## MgO in Fm-3m, Zr on Mg's site, charge +2, no free-carrier scattering, 1e20 defects/cm³
PBEsol (partly with r2SCAN force constants) + T-matrix and Boltzmann transport results
remark: the same calculation in r2SCAN missed its lab check on dopants that give free carriers; the defect's scattering is probably a little low
decrease in the lattice contribution to the thermal conductivity at 300 K: 28 %
300 K thermal resistivity rise due to defects: 7.1 m K/kW

## diamond cubic silicon, substitutional boron, charge -1, no free-carrier scattering, 1e20 defects/cm³
HSE06 (partly with r2SCAN force constants) + T-matrix and Boltzmann transport results
remark: the same calculation in r2SCAN missed its lab check on dopants that give free carriers
decrease in the lattice contribution to the thermal conductivity at 300 K: 22 %
300 K thermal resistivity rise due to defects: 1.6 m K/kW

## zincblende gallium arsenide in F-43m, No. 216, carbon atom occupying a gallium lattice site, charge +1, no free-carrier scattering, 1e20 defects/cm³
HSE06 (partly with r2SCAN force constants) + T-matrix and Boltzmann transport results
remark: the same calculation in r2SCAN missed its lab check on dopants that give free carriers; the defect's scattering is probably a little low
decrease in the lattice contribution to the thermal conductivity at 300 K: 31 %
300 K thermal resistivity rise due to defects: 9.8 m K/kW

## zincblende Ge0.5Si0.5, ruthenium atom occupying a silicon lattice site, ordered model, neutral, 1e20 defects/cm³
PBEsol (partly with r2SCAN force constants) + T-matrix and Boltzmann transport results
remark: the same calculation in r2SCAN missed its lab check; from a small supercell, whose images affect the defect strongly; the real, disordered material conducts heat much less well
decrease in the lattice contribution to the thermal conductivity at 300 K: 56 %
300 K thermal resistivity rise due to defects: 12 m K/kW